Simulation summary

Compound & Case & Theory & Remark & h above the central plane of the sheet [Å] \\
\hline
isolated In atom on defective free-standing ML 1T-SnS$_{2}$ (one V_S, upper S sublayer) & in its adsorbed configuration, reached from the upper face & r²SCAN+rVV10 & this method missed its lab check & 2.96 \\